Computed values

According to harmonic transition-state theory on optB88-vdW//rev-vdW-DF2, the elementary step SiCl2I* → SiCl2* + I* on the Si-terminated (011) surface of IrSi (axes b < a < c) (remark: the same calculation in rev-vdW-DF2 missed its lab check on barriers) has a 200 °C forward rate constant, log10(k/s⁻¹) of 10.2, a 300 °C forward rate constant, log10(k/s⁻¹) of 10.6, a 400 °C forward rate constant, log10(k/s⁻¹) of 10.9 and a log10 of the reverse rate constant in s⁻¹ at 300 °C, per site at unit coverages of 5.2.
According to r2SCAN-D4//ωB97X-D3(BJ), the gas-phase electron–TiOI collision process yielding the TiO⁺ fragment ion, a neutral I atom and 2 free electrons (remark: not checked against measurements) has a thermodynamic threshold (T = 0 K) of 10.24 eV.